PPtZr [P6₃/mmc, hexagonal] / DFT-PBEsol / volume per atom: 17 Å^3/atom
Rh3Sb [Pm-3m] / DFT-r2SCAN / volume per atom: 15 Å^3/atom